Simulation summary

## rock salt BaO
MACE-MPA-0 (machine-learned potential) results
incompressibility: 64 GPa
observed: bulk modulus 66.2 GPa (halite, 298 K, isothermal, K' fixed at 5.7)

## SnSi5 [I-4m2]
PBEsol results
incompressibility: 82 GPa

## Hf$_2$SnGeO$_8$ [#71]
MACE-MPA-0 (machine-learned potential) results
incompressibility: 185 GPa

## ScAlTaNbO$_8$ [#8]
MACE-MPA-0+D3(BJ) (machine-learned potential) results
incompressibility: 167 GPa

## LuYOsAg [#216]
PBEsol results
incompressibility: 117 GPa

## Mo$_3$Se$_5$Te [#8]
PET-OMAD-S+D3(BJ) (machine-learned potential) results
incompressibility: 73 GPa

## luzonite-type InGa$_3$P$_4$
GFN1-xTB (tight binding) results
incompressibility: 72 GPa

## In2Al8P5Sb4As [Cm]
MACE-MPA-0 (machine-learned potential) results
incompressibility: 68 GPa